Relaxed structures from a DFT study of these cases:
- Ge on Ga's site with added H near the interface of amorphous HfO2 on amorphous InGaZnO4
- Ge on Ga's site near the interface of amorphous HfO2 on amorphous InGaZnO4

They can include metastable forms and reference structures, such as a clean host or a free molecule. Learned potentials proposed many of the starting structures, and made any amorphous part.

A periodic cell (Ga19GeHHf40In20O160Zn20), relaxed in r2SCAN:
261
Lattice="11 0 0 0 11 0 0 0 26.3517" pbc="T T T"
O 7.917 1.06 0.039
O 6.063 8.401 0.08
In 1.73 9.327 0.21
O 4.361 5.72 0.433
O 5.206 0.087 0.462
Ga 0.844 4.333 0.709
O 3.436 8.274 0.666
O 10.364 5.591 0.846
In 9.592 2.108 0.92
Zn 5.244 2.026 1.004
O 0.21 7.959 1.106
O 7.635 9.77 1.509
Zn 6.978 7.488 1.57
O 7.178 5.412 1.673
In 4.849 9.558 1.806
In 9.7 9.55 1.849
O 0.757 10.281 1.837
In 1.896 1.026 1.91
Zn 7.282 0.593 2.039
O 0.73 2.812 1.962
O 1.827 5.347 1.982
O 3.662 2.138 2.192
Ga 8.994 5.491 2.198
In 3.634 6.589 2.216
O 8.782 7.437 2.286
O 6.639 2.404 2.368
Ga 0.647 6.764 2.457
O 9.286 0.795 2.62
O 9.223 3.641 2.63
O 5.364 7.732 2.772
O 3.213 10.426 2.836
Zn 2.951 3.767 2.865
Zn 6.214 4.196 2.903
O 1.988 7.807 3.116
O 4.519 4.846 3.444
O 5.851 10.845 3.351
O 10.454 5.912 3.613
Ga 1.622 9.594 3.562
Zn 4.247 0.925 3.709
In 0.099 3.832 3.783
Zn 8.15 2.438 3.867
O 10.341 9.253 3.911
O 1.233 0.587 4.081
O 7.661 5.947 4.541
In 9.118 7.567 4.501
In 10.196 0.341 4.574
O 1.994 3.959 4.554
In 5.784 7.151 4.742
Ga 6.849 10.351 4.781
O 3.66 6.751 4.911
O 7.294 8.625 4.951
O 10.172 2.585 5.147
O 6.766 3.241 5.051
O 8.167 0.66 5.171
O 3.735 1.726 5.378
O 2.039 9.373 5.43
In 3.663 4.734 5.529
Ga 7.26 4.778 5.914
In 2.019 0.6 6.069
Zn 5.425 2.134 6.075
Ga 2.982 7.936 6.093
O 5.961 0.075 6.24
O 5.629 5.572 6.311
O 9.922 7.457 6.453
O 10.956 10.723 6.47
O 4.753 8.424 6.637
Zn 0.385 8.761 6.698
Ga 10.621 2.973 6.899
Ga 7.736 0.925 7.034
O 0.095 4.696 7.271
O 8.323 4.828 7.422
O 1.829 7.331 7.376
Ga 4.894 10.101 7.378
O 3.29 4.329 7.542
Ga 9.778 5.999 7.526
O 1.006 1.884 7.57
O 9.178 2.118 7.74
O 6.469 2.168 7.717
Zn 5.569 6.952 7.702
O 3.165 10.69 7.652
O 8.456 10.507 7.945
Zn 1.751 5.487 8.019
In 10.364 0.31 8.434
O 7.159 7.274 8.71
O 0.637 9.459 8.732
O 5.76 10.36 8.94
In 7.793 3.341 8.969
Zn 2.055 2.251 9.098
O 4.445 6.379 9.142
Ga 4.227 4.449 9.212
Ga 2.372 9.987 9.18
O 10.325 6.458 9.271
In 7.559 9.205 9.264
Zn 5.526 1.276 9.421
O 3.974 2.577 9.569
O 6.084 4.44 9.944
Ga 10.975 8.147 9.877
O 2.381 5.247 10.029
O 3.628 8.865 9.976
O 2.13 0.425 10.228
O 10.008 0.932 10.348
O 7.099 1.87 10.412
Ga 3.123 6.986 10.432
O 9.364 8.828 10.383
In 6.311 6.535 10.535
O 8.883 3.955 10.691
Ga 9.595 5.662 10.797
O 1.375 2.698 10.907
O 1.436 7.801 10.956
O 6.297 8.752 11.04
O 4.867 0.374 11.225
Ge 4.754 9.61 11.165
Zn 0.571 0.649 11.436
In 8.277 0.442 11.52
In 3.335 1.81 11.535
Ga 1.698 4.352 11.615
O 8.178 6.494 11.613
Zn 6.815 3.349 11.723
O 4.496 6.646 11.719
O 0.001 5.159 11.883
O 3.495 3.888 12.156
In 8.79 8.584 12.437
In 9.786 3.217 12.518
O 0.429 9.972 12.505
H 5.777 0.206 12.606
O 4.099 9.241 12.775
Ga 4.456 5.242 12.863
Ga 1.154 8.318 12.855
O 7.944 2.095 12.958
O 10.845 1.585 13.142
O 6.21 4.577 13.12
O 10.49 7.494 13.269
O 6.338 10.849 13.333
O 2.744 1.081 13.375
O 2.096 6.741 13.409
O 1.214 3.938 13.611
Zn 7.767 5.98 13.689
O 7.402 7.879 13.778
Zn 5.808 8.867 13.807
Zn 10.353 10.744 13.869
O 9.402 4.679 13.975
Hf 0.298 5.765 14.1
Zn 3.22 10.353 14.158
Hf 1.435 2.145 14.475
Hf 7.174 1.132 14.727
O 4.319 5.641 14.687
O 1.875 8.904 14.721
O 8.847 0.016 15.091
O 5.507 2.377 15.159
Hf 3.088 7.279 15.247
Hf 5.682 4.361 15.417
O 4.809 8.42 15.441
O 0.568 0.326 15.464
O 7.37 5.31 15.61
O 8.331 2.496 15.774
O 1.719 5.795 15.789
O 2.804 2.664 15.914
O 0.027 2.805 15.908
O 10.265 6.074 15.874
O 6.01 10.974 15.986
O 3.204 10.842 16.067
Hf 9.193 4.36 16.154
Hf 9.865 1.202 16.454
Hf 4.44 1.303 16.623
Hf 1.296 9.794 16.69
O 7.54 7.887 16.928
Hf 5.993 9.175 17.034
O 2.443 7.94 17.137
O 10.819 8.302 17.117
O 5.414 4.44 17.356
Hf 0.643 6.471 17.406
Hf 1.722 3.363 17.531
O 10.883 4.388 17.638
O 10.276 10.638 17.705
O 8.309 4.685 17.932
O 5.142 7.566 18.043
O 5.851 1.614 18.089
Hf 9.021 8.729 18.12
Hf 6.77 6.171 18.153
O 9.292 1.979 18.261
O 3.443 2.336 18.325
O 7.557 10.143 18.326
O 2.101 10.33 18.391
O 2.112 5.178 18.548
O 4.891 10.126 18.563
O 0.965 2.004 18.721
Hf 3.506 8.579 19.029
Hf 5.226 3.326 19.183
Hf 9.799 3.761 19.256
O 10.586 6.222 19.295
O 8.136 7.224 19.265
Hf 9.821 0.445 19.613
Hf 6.283 0.338 19.72
Hf 2.563 0.878 19.736
O 5.822 5.376 19.728
O 1.656 7.817 19.697
O 10.008 9.169 19.886
O 6.828 2.588 20.22
O 4.557 1.327 20.422
Hf 1.365 5.809 20.352
O 8.616 4.769 20.489
O 2.967 9.977 20.64
O 8.147 0.117 20.711
O 0.569 0.24 20.665
O 9.719 2.207 20.729
O 0.373 4.098 20.712
O 4.244 7.675 20.687
O 4.145 3.89 20.8
Hf 9.257 6.633 20.922
Hf 0.796 9.168 21.05
O 2.27 2.076 21.404
O 6.003 9.987 21.454
Hf 4.658 5.782 21.581
O 0.137 7.073 21.742
Hf 7.543 3.621 21.786
Hf 0.373 2.303 21.882
O 7.965 7.844 21.868
O 2.53 5.965 21.969
Hf 4.131 2.385 22.331
O 6.49 5.266 22.286
Hf 4.186 9.263 22.268
Hf 7.916 9.806 22.32
O 10.108 9.595 22.523
O 2.086 8.713 22.608
O 4.026 0.264 22.849
O 8.912 5.577 22.833
O 6.175 2.478 22.909
O 5.088 7.428 23.102
O 8.773 2.874 23.227
O 4.143 4.329 23.215
O 0.605 0.852 23.444
Hf 1.523 6.983 23.439
O 0.432 3.442 23.534
Hf 7.234 6.764 23.569
O 8.524 0.15 23.942
O 7.262 8.816 24.066
O 3.27 2.158 24.311
Hf 9.689 4.426 24.347
Hf 10.397 10.437 24.346
O 3.962 9.297 24.517
O 6.13 0.335 24.567
Hf 7.359 1.989 24.552
O 0.074 6.041 24.57
O 2.931 6.359 24.698
Hf 4.136 0.272 24.874
O 5.883 5.867 24.888
O 0.607 8.645 24.866
Hf 1.205 2.068 25.001
Hf 3.977 4.354 25.179
O 8.483 6.404 25.226
Hf 4.561 7.428 25.317
O 8.191 3.65 25.539
O 5.54 3.093 25.764
Hf 10.15 7.295 25.845
Hf 7.263 10.027 25.767
O 10.817 0.781 25.912
O 10.71 3.316 25.918
O 9.297 9.271 25.87
O 2.231 3.705 26.006
O 2.393 0.401 26.113
Zn 6.784 4.797 26.243

A periodic cell (Ga19GeHHf40In20O160Zn20, charge +1, net moment 1 μB), relaxed in r2SCAN:
261
Lattice="11 0 0 0 11 0 0 0 26.3517" pbc="T T T"
O 7.869 1.05 0.054
O 6.043 8.406 0.1
In 1.714 9.321 0.228
O 4.367 5.714 0.435
O 5.168 0.098 0.462
Ga 0.866 4.345 0.712
O 3.428 8.274 0.664
In 9.531 2.168 0.883
O 10.374 5.605 0.881
Zn 5.22 2.034 0.993
O 0.201 7.971 1.113
O 7.612 9.784 1.53
Zn 6.967 7.512 1.592
O 7.173 5.44 1.677
In 4.829 9.577 1.814
In 9.684 9.575 1.849
O 0.732 10.304 1.84
In 1.871 1.052 1.897
O 0.735 2.848 1.976
O 1.832 5.367 1.992
Zn 7.256 0.61 2.055
O 3.644 2.165 2.194
Ga 8.986 5.521 2.223
In 3.622 6.612 2.199
O 8.777 7.466 2.298
O 6.603 2.436 2.361
Ga 0.637 6.776 2.467
O 9.249 0.86 2.625
O 9.211 3.672 2.635
O 5.343 7.757 2.781
O 3.185 10.451 2.829
Zn 2.94 3.785 2.9
Zn 6.169 4.234 2.872
O 1.971 7.833 3.128
O 5.829 10.873 3.386
O 4.497 4.897 3.472
O 10.444 5.94 3.638
Ga 1.594 9.623 3.564
Zn 4.212 0.945 3.704
Zn 8.116 2.477 3.833
In 0.091 3.856 3.781
O 10.316 9.308 3.922
O 1.204 0.635 4.081
O 7.638 6.006 4.525
In 9.101 7.619 4.503
In 10.17 0.397 4.572
O 1.981 3.995 4.593
In 5.763 7.201 4.751
Ga 6.819 10.392 4.828
O 6.76 3.289 5.047
O 3.643 6.826 4.96
O 7.271 8.666 4.986
O 8.141 0.709 5.192
O 10.176 2.649 5.185
O 3.719 1.732 5.39
O 2.022 9.441 5.435
In 3.636 4.814 5.552
Ga 7.241 4.84 5.888
Zn 5.411 2.183 6.034
In 1.987 0.651 6.069
Ga 2.962 8.022 6.124
O 5.957 0.103 6.322
O 5.62 5.633 6.342
O 9.908 7.538 6.46
O 10.938 10.778 6.492
O 4.721 8.492 6.703
Zn 0.356 8.835 6.736
Ga 10.608 3.079 6.923
Ga 7.723 1.015 7.04
O 0.064 4.788 7.4
O 8.306 4.942 7.401
O 1.807 7.481 7.44
Ga 4.841 10.164 7.438
O 0.967 1.948 7.603
O 3.257 4.51 7.585
Ga 9.756 6.117 7.564
O 6.432 2.255 7.691
Zn 5.547 7.014 7.729
O 3.102 10.743 7.696
O 9.155 2.211 7.759
O 8.435 10.614 8.002
Zn 1.722 5.639 8.066
In 10.358 0.431 8.432
O 7.16 7.38 8.717
In 7.746 3.499 8.901
O 0.539 9.552 8.851
Zn 1.987 2.331 9.141
O 5.638 10.411 9.069
Ga 4.179 4.558 9.248
Ga 2.312 10.031 9.215
O 4.46 6.516 9.263
O 10.258 6.645 9.322
In 7.562 9.292 9.314
Zn 5.447 1.425 9.361
O 3.898 2.675 9.553
O 6.045 4.54 9.934
O 2.396 5.381 10.109
Ga 10.891 8.297 10.059
O 3.587 8.966 10.065
O 2.108 0.464 10.298
O 7.03 2.063 10.304
O 10.034 0.978 10.413
In 6.321 6.597 10.522
Ga 3.13 7.114 10.546
O 8.944 3.956 10.614
O 9.272 8.961 10.663
Ga 9.615 5.662 10.769
O 1.314 2.771 10.931
Ge 4.842 9.84 11.046
O 1.403 7.884 11.067
O 6.317 8.816 11.093
In 8.172 0.599 11.233
O 4.984 0.581 11.261
Zn 0.576 0.56 11.519
In 3.327 1.834 11.547
Ga 1.702 4.413 11.633
O 8.167 6.43 11.601
Zn 6.8 3.368 11.714
O 10.987 5.191 11.899
O 4.547 6.738 11.908
O 3.504 3.897 12.112
In 9.884 3.154 12.399
O 0.209 9.882 12.532
In 8.713 8.354 12.608
O 4.298 9.443 12.721
H 6.781 10.021 12.797
O 7.986 2.043 12.866
Ga 4.47 5.181 12.88
Ga 1.078 8.292 12.96
O 7.64 10.398 13.041
O 6.202 4.503 13.129
O 10.884 1.541 13.177
O 2.727 1.002 13.35
O 2.025 6.663 13.441
O 10.438 7.439 13.409
Zn 5.453 8.062 13.422
O 1.241 3.911 13.571
Zn 7.777 5.747 13.695
O 7.228 7.6 13.793
O 9.408 4.543 13.964
Zn 10.491 10.736 14.023
Hf 0.24 5.66 14.137
Zn 3.323 10.296 14.17
Hf 1.501 2.136 14.463
Hf 7.402 1.042 14.665
O 4.27 5.517 14.7
O 1.878 8.864 14.689
O 5.662 2.275 15.082
O 4.699 8.217 15.242
O 9.029 10.954 15.239
Hf 2.98 7.118 15.265
Hf 5.66 4.248 15.432
O 0.737 0.321 15.523
O 7.346 5.198 15.637
O 6.113 10.843 15.731
O 8.428 2.379 15.758
O 1.651 5.629 15.831
O 2.926 2.635 15.852
O 0.132 2.792 15.907
O 10.2 6.008 15.895
O 3.4 10.698 16.072
Hf 9.177 4.284 16.204
Hf 4.529 1.261 16.546
Hf 10.029 1.177 16.558
Hf 5.812 9.04 16.744
Hf 1.307 9.721 16.734
O 7.496 8.069 16.911
O 2.387 7.856 17.113
O 10.794 8.253 17.119
O 5.385 4.297 17.352
Hf 0.587 6.405 17.448
Hf 1.772 3.36 17.482
O 10.873 4.331 17.644
O 10.483 10.606 17.773
O 5.061 7.402 17.868
O 5.861 1.479 18.037
O 8.288 4.639 17.953
Hf 9.028 8.756 18.132
Hf 6.728 6.122 18.174
O 9.341 1.981 18.281
O 3.474 2.279 18.267
O 2.245 10.266 18.349
O 2.101 5.151 18.549
O 5.108 9.918 18.505
O 7.968 10.417 18.536
O 1.029 1.973 18.632
Hf 3.543 8.501 19.017
Hf 5.217 3.215 19.169
O 8.105 7.202 19.201
Hf 9.819 3.776 19.305
O 10.574 6.137 19.306
Hf 9.671 0.413 19.63
Hf 6.312 0.247 19.746
Hf 2.558 0.846 19.688
O 5.827 5.306 19.71
O 1.658 7.777 19.673
O 9.98 8.983 19.948
O 6.845 2.51 20.166
O 4.562 1.275 20.368
Hf 1.375 5.775 20.376
O 8.618 4.778 20.528
O 0.521 0.175 20.598
O 4.262 7.595 20.646
O 3.002 9.928 20.604
O 9.692 2.197 20.748
O 0.414 4.038 20.707
O 4.157 3.83 20.791
O 8.108 0.166 20.907
Hf 9.248 6.678 20.918
Hf 0.785 9.131 21.036
O 2.265 2.005 21.375
O 5.982 9.923 21.433
Hf 4.662 5.722 21.6
Hf 7.527 3.546 21.747
O 0.151 7.028 21.738
Hf 0.374 2.238 21.87
O 7.905 7.826 21.854
O 2.539 5.937 21.983
Hf 4.119 2.335 22.325
O 6.504 5.206 22.286
Hf 4.177 9.229 22.255
Hf 7.896 9.778 22.387
O 2.075 8.69 22.59
O 10.072 9.556 22.553
O 4.023 0.225 22.833
O 6.152 2.422 22.874
O 8.949 5.635 22.851
O 5.08 7.387 23.084
O 4.142 4.291 23.211
O 8.707 2.893 23.256
O 0.603 0.815 23.44
O 0.4 3.402 23.51
Hf 1.522 6.969 23.454
Hf 7.241 6.725 23.56
O 8.507 0.117 24
O 7.249 8.762 24.107
O 3.252 2.119 24.29
Hf 9.684 4.42 24.346
Hf 10.39 10.421 24.365
O 3.951 9.266 24.502
O 6.11 0.304 24.561
Hf 7.302 1.988 24.577
O 0.084 6.024 24.593
O 2.941 6.341 24.698
Hf 4.112 0.241 24.866
O 5.882 5.841 24.883
O 0.601 8.629 24.874
Hf 1.193 2.065 24.995
Hf 3.993 4.35 25.18
O 8.479 6.343 25.255
Hf 4.57 7.42 25.315
O 8.233 3.599 25.613
O 5.561 3.067 25.725
Hf 7.259 10.022 25.784
O 10.781 0.81 25.906
O 10.738 3.348 25.915
Hf 10.143 7.277 25.862
O 9.29 9.255 25.898
O 2.253 3.687 26.008
O 2.366 0.388 26.105
Zn 6.85 4.829 26.232

A periodic cell (Ga19GeHHf40In20O160Zn20, charge +2), relaxed in r2SCAN:
261
Lattice="11 0 0 0 11 0 0 0 26.3517" pbc="T T T"
O 7.865 1.049 0.061
O 6.04 8.416 0.095
In 1.705 9.334 0.229
O 4.385 5.705 0.42
O 5.17 0.102 0.475
O 3.424 8.283 0.647
Ga 0.876 4.343 0.709
In 9.527 2.168 0.865
O 10.395 5.618 0.888
Zn 5.208 2.035 0.969
O 0.198 7.976 1.125
O 7.624 9.784 1.535
O 7.178 5.445 1.647
Zn 6.965 7.506 1.562
In 4.831 9.575 1.813
In 1.877 1.057 1.894
In 9.685 9.539 1.854
O 0.726 10.309 1.863
O 0.745 2.849 1.981
O 1.84 5.365 2.001
Zn 7.235 0.597 2.072
In 3.611 6.625 2.135
O 3.648 2.182 2.208
Ga 8.991 5.527 2.212
O 8.757 7.457 2.324
O 6.567 2.432 2.362
Ga 0.642 6.779 2.478
O 9.223 3.691 2.605
O 9.2 0.928 2.68
Zn 6.136 4.24 2.782
O 5.332 7.744 2.758
O 3.192 10.461 2.83
Zn 2.959 3.809 2.911
O 1.987 7.828 3.144
O 5.841 10.849 3.446
O 4.523 4.947 3.5
Ga 1.62 9.624 3.572
Zn 4.231 0.953 3.694
O 10.452 5.943 3.652
Zn 8.129 2.483 3.767
In 0.093 3.856 3.771
O 10.279 9.296 3.937
O 1.194 0.617 4.1
O 7.652 5.94 4.524
In 9.075 7.601 4.519
In 10.152 0.383 4.577
O 1.988 3.987 4.605
In 5.761 7.065 4.676
Ga 6.783 10.321 4.907
O 6.839 3.199 5.069
O 3.67 6.837 5.071
O 7.202 8.58 5.051
O 10.177 2.651 5.182
O 8.148 0.582 5.282
O 3.739 1.709 5.405
O 2.032 9.444 5.459
In 3.612 4.806 5.591
Ga 7.266 4.77 5.891
Zn 5.444 2.162 5.992
In 1.984 0.645 6.067
Ga 2.981 8.052 6.204
O 5.627 5.537 6.346
O 5.966 0.063 6.443
O 9.871 7.548 6.49
O 10.904 10.756 6.512
Zn 0.35 8.824 6.723
Ga 10.61 3.088 6.911
O 4.683 8.518 6.896
Ga 7.723 1.01 7.065
O 0.061 4.786 7.44
O 8.332 4.904 7.402
O 1.773 7.49 7.471
O 0.968 1.947 7.589
O 3.224 4.469 7.632
Ga 9.749 6.115 7.583
Ga 4.797 10.201 7.561
O 6.456 2.304 7.675
Zn 5.549 6.953 7.689
O 3.065 10.796 7.74
O 9.172 2.193 7.758
Zn 1.711 5.655 8.101
O 8.354 10.7 8.22
In 10.368 0.436 8.433
O 7.186 7.25 8.68
In 7.805 3.481 8.924
O 0.541 9.588 8.882
Zn 2.003 2.409 9.084
In 7.65 9.123 9.242
Zn 5.494 1.577 9.271
Ga 4.186 4.573 9.269
O 4.496 6.491 9.266
O 10.227 6.684 9.342
Ga 2.301 10.048 9.256
O 5.505 10.583 9.258
O 3.922 2.671 9.587
O 6.063 4.485 9.949
O 3.612 8.957 10.023
O 2.393 5.423 10.106
Ga 10.889 8.326 10.078
O 7.081 1.972 10.306
O 2.182 0.467 10.372
O 10.079 0.985 10.403
In 6.323 6.554 10.54
Ga 3.145 7.134 10.549
O 9.264 9.037 10.63
O 8.911 3.99 10.664
Ga 9.584 5.707 10.799
O 1.339 2.839 10.87
O 6.388 8.821 10.966
Ge 4.918 9.826 10.951
O 1.412 7.918 11.059
In 8.302 0.664 11.341
Zn 0.605 0.543 11.529
In 3.271 1.94 11.539
O 5.084 0.619 11.576
Ga 1.686 4.476 11.638
O 8.158 6.516 11.606
Zn 6.87 3.396 11.713
O 10.973 5.231 11.894
O 4.559 6.787 11.886
O 3.491 3.976 12.112
H 5.019 0.432 12.529
In 9.928 3.213 12.468
O 0.202 9.884 12.523
In 8.679 8.498 12.642
O 4.326 9.482 12.635
O 8.006 2.163 12.878
Ga 4.482 5.248 12.886
Ga 1.064 8.293 12.956
O 7.907 10.497 12.969
O 6.211 4.565 13.101
O 10.893 1.528 13.15
O 2.801 1.03 13.338
O 2.025 6.657 13.418
O 10.411 7.464 13.391
Zn 5.536 8.23 13.433
O 1.177 3.894 13.545
Zn 7.778 5.81 13.724
O 7.244 7.65 13.828
O 9.399 4.597 13.976
Zn 10.435 10.733 14.008
Hf 0.227 5.696 14.149
Zn 3.3 10.266 14.163
Hf 1.515 2.121 14.47
Hf 7.48 0.957 14.619
O 4.282 5.525 14.708
O 1.889 8.866 14.657
O 5.703 2.25 15.018
O 4.682 8.272 15.204
Hf 2.998 7.118 15.251
O 9.057 10.893 15.331
Hf 5.678 4.221 15.395
O 0.753 0.319 15.494
O 7.348 5.198 15.649
O 8.484 2.353 15.714
O 6.139 10.825 15.685
O 2.949 2.657 15.818
O 1.647 5.643 15.809
O 0.163 2.792 15.895
O 10.195 6.014 15.908
O 3.414 10.724 16.047
Hf 9.183 4.27 16.202
Hf 4.567 1.271 16.504
Hf 10.062 1.18 16.576
Hf 5.827 9.035 16.732
Hf 1.309 9.722 16.73
O 7.508 8.063 16.9
O 2.397 7.86 17.087
O 10.809 8.253 17.11
O 5.387 4.244 17.311
Hf 0.599 6.403 17.447
Hf 1.792 3.358 17.467
O 10.884 4.322 17.633
O 5.064 7.382 17.815
O 10.517 10.602 17.787
O 8.296 4.618 17.949
O 5.873 1.454 18.015
Hf 6.746 6.108 18.137
Hf 9.039 8.75 18.12
O 3.486 2.269 18.24
O 9.35 1.979 18.282
O 2.27 10.254 18.329
O 2.115 5.148 18.533
O 5.132 9.892 18.495
O 7.987 10.411 18.534
O 1.042 1.957 18.599
Hf 3.558 8.485 18.994
Hf 5.227 3.2 19.145
O 8.114 7.185 19.178
Hf 9.836 3.777 19.303
O 10.586 6.119 19.3
Hf 9.679 0.409 19.63
O 1.668 7.764 19.648
Hf 6.325 0.236 19.735
Hf 2.572 0.837 19.665
O 5.837 5.287 19.67
O 9.988 8.946 19.946
O 6.854 2.492 20.147
O 4.571 1.264 20.347
Hf 1.39 5.763 20.367
O 8.637 4.774 20.53
O 0.529 0.163 20.587
O 4.278 7.58 20.621
O 3.012 9.915 20.585
O 9.705 2.192 20.745
O 0.439 4.022 20.697
O 4.171 3.821 20.772
O 8.117 0.161 20.905
Hf 9.259 6.686 20.903
Hf 0.801 9.117 21.016
O 2.277 1.991 21.356
O 5.988 9.919 21.423
Hf 4.678 5.712 21.574
Hf 7.532 3.532 21.725
O 0.169 7.021 21.725
O 7.905 7.827 21.838
Hf 0.39 2.225 21.862
O 2.555 5.933 21.972
Hf 4.186 9.226 22.236
Hf 4.127 2.328 22.308
O 6.519 5.201 22.264
Hf 7.902 9.774 22.382
O 2.083 8.686 22.579
O 10.071 9.552 22.552
O 4.03 0.222 22.823
O 8.968 5.652 22.849
O 6.16 2.41 22.863
O 5.086 7.387 23.068
O 8.709 2.896 23.243
O 4.153 4.283 23.193
O 0.612 0.809 23.441
Hf 1.536 6.963 23.439
O 0.408 3.394 23.502
Hf 7.256 6.723 23.542
O 8.509 0.116 24.006
O 7.258 8.757 24.105
O 3.257 2.117 24.282
Hf 9.698 4.414 24.326
Hf 10.397 10.416 24.357
O 3.958 9.265 24.486
O 6.112 0.3 24.567
Hf 7.308 1.985 24.566
O 0.101 6.018 24.586
O 2.955 6.337 24.69
Hf 4.117 0.237 24.855
O 5.892 5.844 24.861
O 0.611 8.629 24.874
Hf 1.199 2.066 24.991
Hf 4 4.345 25.159
O 8.49 6.341 25.255
Hf 4.582 7.424 25.282
O 8.251 3.589 25.605
O 5.57 3.067 25.71
Hf 7.273 10.022 25.78
O 10.786 0.812 25.91
O 10.75 3.354 25.912
Hf 10.159 7.269 25.851
O 9.298 9.248 25.901
O 2.266 3.685 26.009
O 2.374 0.389 26.112
Zn 6.875 4.836 26.195
